{"compound": "wurtzite AlN", "space_group": "P6_3mc, No. 186", "system": "Ta_Al center, charge -1, spin 3/2, about Cs symmetry, nucleus: Al with 4 N at 1.85 to 1.92 Å, 2.93 Å from the atom with the most spin, mean of 2 alike", "method": "HSE06", "remark": "sensitive to the k-mesh; the sign means little, as η is near 1", "²⁷Al quadrupolar coupling constant [MHz]": 2.04, "η_EFG": 1}
{"compound": "AlGaSb2", "space_group": "P-4m2, No. 115", "system": "Ta_Ga center, ordered alloy, chemical potentials referenced to the elemental phases", "method": "rev-vdW-DF2 with HSE06 band edges", "remark": "not checked against measurements", "defect formation energy at mid-gap [eV]": 3.12, "lowest-formation-energy charge state at midgap [e]": 0.00}